Crystal  Functional  Total energy change from the initial state [eV]
Si: the Si(001) surface with 1 As, 2 Cl and 2 H added, structure 28cb8e  Ours   (PBEsol)  -4.38